First-principles data

Crystal, Space group, Case, Functional, Result
Pd1 Pt1 Si2, Pmn2_1, "biaxially strained by +2% in the (010) plane, cell otherwise fixed", r2SCAN meta-GGA, nearest-neighbor distance averaged over all atoms 2.434 Å; shortest Pd–neighbor distance in the first coordination shell 2.420 Å; maximum distance from Pd to its first-shell neighbors 3.002 Å
Hf1 O6 Si2, C222, P = 12 GPa, PET-OMat-S (machine-learned potential), mean atomic volume 15 Å^3/atom
Bi1 Dy2 La5 Ni2, P4/mbm, -, DFT (PBE), formation enthalpy -0.3 eV atom⁻¹
SnSi3O8, C2/m, -, SevenNet-0 (machine-learned potential), formation enthalpy -2.3 eV atom⁻¹